Simulation summary

| Formula | Space group | Functional | Calculated largest energy gap near the Fermi level [eV] | Calculated electronic gap between occupied and empty levels [eV] |
|---|---|---|---|---|
| CuAlSSe | Cc | HSE06 | 2.688 | 2.688 |
| Ca₄LuB₃O₁₀ | Cm | DSH | 8.210 | 8.210 |